Calculated properties

transition state of the gas-phase silylation Ir(acac)(cod) + Si2H6 → Ir(SiH3)(cod) + SiH3OC(CH3)(CHC(CH3)(O)), singlet path, step 2 of 2; acac: acetylacetonate, cod: 1,5-cyclooctadiene / ωB97X-D3(BJ) / absolute frequency of the imaginary mode: 96 cm⁻¹ / r(Ir–Si) for the extra bond linking the two reactants: 2.69 Å / Ir–Si Mayer BO (additional inter-reactant bond): 0.45 / Hirshfeld charge of the first reactant fragment: 0.14 e
2×1-reconstructed Si(100) with both atoms of each dimer terminated by one H apiece, reaction Si-H* + Hf(MeCp)2Me2 → Si-Me* + HfH(MeCp)2Me (Hf(MeCp)2Me2 = dimethylbis(methylcyclopentadienyl)hafnium), in-plane cell area 1.18 nm² / ωB97M-V//r2SCAN+rVV10 (remark: not checked against measurements) / reaction energy from the separated reactants to the adsorbed products: -0.82 eV / energy of the separated products relative to the separated reactants: -0.19 eV / product desorption energy: 0.63 eV
Br–H bond scission in adsorbed HBr to give adatoms on nitrogen-precovered Mo(110) (8.0 N atoms/nm²), slab cell with a surface area of 1.12 nm² / harmonic transition-state theory on optB88-vdW//rev-vdW-DF2 (remark: the same calculation in rev-vdW-DF2 missed its lab check on clean surfaces' barriers; the layer rearranges into a higher form than its reference, and a lower one may exist; the barrier may be far too high, as the top wasn't joined to the reactant; any barrier to entering the layer is left out; no saddle, as the path falls straight to the products) / log10 of the reactive uptake coefficient at 300 °C, excluding site blocking by the layer: -3.1
bare Ir(111) surface, C atom (bonded to 3 H and C) of intact adsorbed EtCOOH, coverage 0.98 × 10¹⁴ cm⁻² / r2SCAN+rVV10 / bond distance R(C–H): 1.09 Å / d(C–C): 1.52 Å / vertical offset Δz from the highest non-H atom of the pre-adsorption surface: 4.6 Å
adsorbed Au5 cluster on otherwise adsorbate-free wurtzite ZnO(10$\bar{1}$0), without surface reaction / PBEsol (remark: the same calculation in r2SCAN+rVV10 missed its lab check; a larger cell may hold a lower, longer shape) / energy of the heaped or upright form less the flat-lying form: 0.09 eV
m-HfO$_{2}$, $\mathrm{Sn_{Hf}}$-$\mathrm{N_{O}}$ complex, charge +4, at a 3-fold site of O, C1 symmetry, atom: the defect's N, with 2 O and 3 Hf as neighbours / r2SCAN / on-site force constant along the stiffest axis (all other atoms fixed): 39.0 eV/Å² / middle eigenvalue of the on-site force-constant matrix with all other atoms held fixed: 26.6 eV/Å² / on-site force constant along the softest direction (all other atoms fixed): 7.08 eV/Å²
bare Rh(111) surface, F atom (bonded to C; F-C 1.38 Å; one of 2 alike) of intact adsorbed hexafluorobutadiene, coverage 1.01 × 10¹⁴ cm⁻² / r2SCAN on r2SCAN+rVV10 geometries / Q$_{Bader}$ of F (ground state): -0.64 e / Bader atomic charge q(F) in the core-hole final state, hole charge counted: 0.03 e / gain in QTAIM electron population of the adsorbate due to the core hole (exaggerates the charge transfer): 0.79
Mg$_{2}$Cu$_{3}$Si (P6$_{3}$/mmc, no. 194), r2SCAN-relaxed structure / r2SCAN / ρ₀λ product along a (constant mean free path approximation): 20.6 ×10⁻¹⁶ Ω m² / product of bulk resistivity and electron mean free path for current along c, with constant mean free path: 9.28 ×10⁻¹⁶ Ω m² / ρ×λ figure of merit (constant mean free path, from the isotropic average of the conductivity tensor): 14.7 ×10⁻¹⁶ Ω m²
bond scission in CH$_{3}$Cl* yielding CH$_{3}$* + Cl* on Si-terminated HfSi(210) (axes chosen so that b < c < a) / rev-vdW-DF2 (remark: not checked against measurements) / ΔE of reaction with adsorbates at infinite separation: -1.32 eV
amorphous oxide with a metal composition of In:Ga:Zn = 2:2:1, Ga atom (bonded to 4 O; 3.80 Å from the defect) at interstitial H (charge +1; as a hydroxyl; nearest metals Zn at 2.4 Å, Zn at 2.6 Å, In at 2.7 Å, In at 2.7 Å and In at 2.8 Å) / HSE06 on r2SCAN geometries (remark: such values missed their lab check; a learned potential made the glass; the sign means little, as η is near 1) / C_Q(⁷¹Ga): -10.4 MHz
the aqueous cleavage of the Ga-O bond of Ga(OH)2(H2O)-OZn(OH)(H2O)2 (a cluster model of an oxide of In, Ga, Zn or Sn, such as IGZO or ITO) by HCl, 3 further explicit waters, etchant at 1 mol/L, its parts already together, a path on which the metal first binds the new group / ωB97M-V/C-PCM//B3LYP-D4 (remark: this method missed its lab check; the change with temperature is unreliable; the metal has fewer neighbors than in many solids, so may react far more easily than its film; the metal may hold too few waters; ωB97M-V's barriers on metals are below measured ones; forms with a further bridge, which can be much lower, were left out) / per-bond log10 TST rate (rate in s⁻¹) for 1 M preassociated etchant at T = 80 °C: 6.7
the reaction cyclo[C(CHCH)CH(O)CHCHCHCH]* → cyclo[C(CHC)CH(O)CHCHCHCH]* + H* on Ru(10-15) / harmonic transition-state theory on rev-vdW-DF2 (remark: this method missed its lab check on barriers) / decadic logarithm of the forward rate coefficient in s⁻¹ at 200 °C: 13.0 / decadic logarithm of the forward rate coefficient in s⁻¹ at 300 °C: 13.1 / decadic logarithm of the forward rate coefficient in s⁻¹ at 400 °C: 13.1 / log10 of the reverse rate coefficient in s⁻¹ per surface site at 300 °C, for unit coverages of the reacting species: 5.6
amorphous gallium-zinc oxide (1:2 Ga:Zn), Ga atom (bonded to 4 O at 1.82 to 1.89 Å), pristine structure from quench run 2 / HSE06 on r2SCAN geometries (remark: such values missed their lab check; a learned potential made the glass) / C_Q(⁷¹Ga): -11.4 MHz
Hf(NEtMe)4 adsorbed on bare InP(110), coverage 0.68 per nm², intact / rev-vdW-DF2//r2SCAN+rVV10 (remark: the same calculation in r2SCAN+rVV10 missed its lab check) / adsorption energy (negative if bound): -1.70 eV
CH$_{3}$CH(CH$_{2}$)O on a C54 TiSi$_{2}$(131) surface terminated by both Si and Ti atoms (indexed with a < b < c) / rev-vdW-DF2 (remark: this method missed its lab check) / formation energy (gas-phase references: CH$_{4}$, H$_{2}$O, H$_{2}$): 0.56 eV
the second transition state in the aqueous cleavage of the Ga-O bond of Ga(OH)2(H2O)-OZn(OH)(H2O)2 (a cluster model of an oxide of In, Ga, Zn or Sn, such as IGZO or ITO) by H3PO4, 3 further explicit waters, etchant at 1 mol/L, a path on which the metal first binds the new group; at this point: Ga-O breaks / B3LYP-D4/C-PCM / interatomic distance r(Ga-O) for the bond to the departing group: 3.090 Å / imaginary-mode frequency ν$_{i}$ (magnitude): 107 cm⁻¹
hexagonal BN, $\mathrm{H_{i}}$-$\mathrm{Mg_{B}}$ complex, at the measured lattice, charge 0, Cs symmetry, local vibrational mode: the only one, mainly a stretch of N-H / r2SCAN / anharmonic fundamental wavenumber without mode coupling: 3192 cm⁻¹ / anharmonic first-overtone frequency: 6218 cm⁻¹ / ν$_{anh}$(0→1) with D replacing H: 2368 cm⁻¹ / hydrogen-to-deuterium ratio of anharmonic vibrational wavenumbers: 1.348 / relative frequency shift due to anharmonicity Δν$_{anh}$/ν$_{harm}$: -4.8 %
amorphous InGaZnO4, reaction Ga-O + H2 → Ga-H + H-O of one molecule with one Ga-O bond, at one 1.84 Å bond picked for a low product, with the attacked Ga bonded to 4 O, and the leaving O to 2 Ga and 1 Zn at angles of 89° and 96° to the bond / r2SCAN+rVV10 (remark: barely checked against measurements; a learned potential made the glass; probably about 0.2 eV too low, to judge by coupled cluster on molecules; the search is unsure in glasses with a metal; reducing the cations instead may be far more favourable; leaves out any barrier to the bond's final parting) / saddle-point energy (isolated molecule + pristine glass taken as zero): 1.58 eV / transition-state energy above the molecule's lowest state beside the bond: 0.67 eV
gaseous (SiF3)2O, name: hexafluorodisiloxane / CCSD(T)//ωB97X-D3(BJ) (remark: the ion is at best metastable) / adiabatic electron affinity: -0.17 eV
interstitial H in amorphous In-Ga-Zn oxide (In:Ga:Zn = 2:3:1), charge -1, as a hydroxyl whose O is bonded to Zn at 1.99 Å, In at 2.12 Å, with the next O 1.78 Å from H / r2SCAN (remark: a learned potential made the glass; this method's wavenumbers just missed their lab check) / harmonic ν(O-H): 3322 cm⁻¹ / d(O–H): 0.984 Å / Bader charge of the hydrogen atom: 0.61 e
manganese-containing Σ = 3 (111)[1$\bar{1}$0] symmetrical tilt (coherent twin) boundary in face-centred cubic Cu, Cu-site substitution, solute areal density 6.02 nm⁻² / PBEsol (remark: the solute's site lies off the boundary plane) / manganese solute magnetic moment: 3.31 μ_B
gaseous BCl2(NEtMe)⁻, doublet, anion of: dichloro(ethylmethylamino)borane / ωB97X-D3(BJ) (remark: the ion is at best metastable) / centre-to-ligand B–Cl distance: 1.889 Å / boron–nitrogen distance: 1.484 Å / angle Cl-B-Cl: 110 degrees / bond angle ∠(Cl–B–N): 113 degrees
SiO$_{2}$ on the basal planes of 4H-SiC, C atom (bonded to 4 Si at 1.88 Å; 6.4 Å into the 4H-SiC from the interface at the Si face (0001) of 4H-SiC) in a stack / PBEsol ΔSCF on HSE06 geometries (remark: atoms' shifts narrowly missed their lab check; one small model of the interface) / C 1s binding energy shift relative to the average inside the 4H-SiC: -0.03 eV / C 1s core-level shift in the initial-state approximation with respect to the average line inside the 4H-SiC: -0.03 eV / total minus initial-state C 1s core-level shift (both relative to the mean line inside the 4H-SiC): 0.00 eV
the gas-phase reaction Y(SH)3 → Y(SH)2 + SH / a collision-limit estimate on ωB97M-V//PBE0-D3(BJ) (remark: not checked against measurements) / upper-limit estimate of log10(k$_{∞}$ / s⁻¹) at T = 200 °C: -26.6 / upper-limit estimate of log10(k$_{∞}$ / s⁻¹) at T = 300 °C: -18.9 / upper-limit estimate of log10(k$_{∞}$ / s⁻¹) at T = 400 °C: -13.5